trigonal SnGe₅Te₃ (space group P3m1, #156); r2SCAN+rVV10; ρ_calc 6.33 g cm⁻³; signed distance to the hull of all other phases (positive above) 176 meV/atom; atomization energy per atom 3.39 eV per atom; density of states at the Fermi level 0.21 per eV per atom
tetragonal potassium cyanide (space group I4mm, #107); PBE0; magnetic moment 0.0 μB/atom
monoclinic Sc₂ZrS₅ (space group C2/m, #12); r²SCAN; magnetic moment 0.0 μB/atom
monoclinic PtPoO₄ (space group P2₁/c, #14); r2SCAN+rVV10; heat of formation -0.9 eV per atom
SrAcInO4 (space group P21/c), no spin; r²SCAN; ρ_calc 7.09 g cm⁻³; atomization energy per atom 5.48 eV per atom
cubic K₂LiWCl₆ (space group Fm3̄m, #225); r2SCAN+rVV10; heat of formation -1.7 eV per atom
hexagonal LiBaBi (space group P6₃/mmc, #194); r²SCAN; magnetic moment 0.0 μB/atom
triclinic Li₅V₂Mo₃O₁₀ (space group P1̄, #2); r2SCAN+U+rVV10; ρ_calc 5.06 g cm⁻³; signed distance to the hull of all other phases (positive above) 6 meV/atom
cubic boron thiophosphate (space group P4̄3n, #218); r2SCANh; magnetic moment 0.0 μB/atom
rhombohedral Ca₃GeN₃ (space group R3̄, #148); evGW0; computed VBM–CBM gap 1.6 eV
LiAcSiS4 (space group Ama2); HSEsol; computed Eg (direct) 3.74 eV; ρ_calc 4.11 g cm⁻³; signed distance to the hull of all other phases (positive above) -35 meV/atom
orthorhombic NbVB (space group Fmmm, #69); PBE; heat of formation -0.4 eV per atom
orthorhombic cesium oxide (space group Pnma, #62); r²SCAN; ρ_calc 5.03 g cm⁻³; atomization energy per atom 2.46 eV per atom [lab value: Cs2O (R-3m): cohesive energy = 2.58 eV per atom (heats of formation); Cs2O (anti-CdCl2 type, R-3m): density = 4.71 g/cm³ (powder, calculated from measured lattice constants, X-ray density)]
monoclinic sodium silanide (space group Cm, #8); r²SCAN; magnetic moment 0.0 μB/atom
Ir2MnAl (space group P4/mmm); r²SCAN; volume per atom 14 Å³/atom
orthorhombic CdZnAs₄ (space group F222, #22); r²SCAN; ρ_calc 5.65 g cm⁻³; atomization energy per atom 2.49 eV per atom